Calculated properties

| compound | symmetry | system | functional | remark | result |
|---|---|---|---|---|---|
| Lu₄CS₃ | No. 139 | - | PBEsol | - | ρ(300 K) 20.9 micro-ohm cm |
| Lu₂ScBiO₆ | No. 146 | - | HSE06 | doubtful: it includes the strain energy of another functional's geometry | ΔEf -3.02 eV per atom |
| CsBr₂ | No. 12 | - | r2SCAN | - | static dielectric constant ε0 10.0 |
| ZrS | P4/nmm | +1.6% biaxial strain in the (110) plane | rev-vdW-DF2 | doubtful | mean Fermi velocity ⟨vF⟩ 4.585 10⁵ m/s |
| Si2GeSn | Fmm2 | - | PBEsol on HSE06 bands with spin–orbit coupling | doubtful | directionally averaged electron mobility at 300 K 4472 cm² V⁻¹ s⁻¹ |
| In₂Al₂NP₃ | No. 25 | - | PET-OMAD-S (machine-learned potential) | - | softest optical mode frequency at q = 0 (negative if unstable) 65.20 cm-1 |
| Nb₃CrC₄ | No. 221 | -2% biaxial strain in the (001) plane | r²SCAN+SOC | - | magnetic moment per atom 0.28 μB per atom |
| Cd₂MnI₅Cl | No. 8 | +1.5% uniaxial strain along [100] | LDA | - | theoretical band gap Eg 0.88 eV |
| SrCaZrPbO₆ | No. 146 | -0.8% uniaxial strain along [1-100] | PBEsol | - | ΔE vs. the undeformed cell 0.484 meV atom⁻¹; longitudinal stress in uniaxial tension (+) or compression (−) -1.391 GPa |
| Nb₂WCN₂ | No. 38 | +4.5% shear strain between [010] and [001] | PET-OMat-S (machine-learned potential) | without LO-TO splitting | ω_max(Γ) 635 cm-1 |
| Ca₂AuZn₃ | No. 166 | - | HSE06 | - | ΔEf -0.37 eV per atom |
| B₄N₂PAs | No. 156 | at 6 GPa | r2SCAN | - | volume per atom 9.0 Å³ per atom |